SiO₂/Si₀.₇₅Ge₀.₂₅(110) interface with the Si₀.₇₅Ge₀.₂₅ strained to Si, Si dangling bond (backed by three Si, a centre of the Pb family) with added O near the interface, 0.8 Å deep in Si₀.₇₅Ge₀.₂₅, measured from interface 2 by HSE06 hybrid DFT (remark: one site in one model; one charge is only metastable; a lower structure may be missing; the passivant also bonds to other atoms; the defect moves or rebonds away from this site; a nearby site is lower; a lower state of another sort isn't counted; this method missed its lab check) -> transition level above valence band of Si0.75Ge0.25 (0/-1) 1.40 eV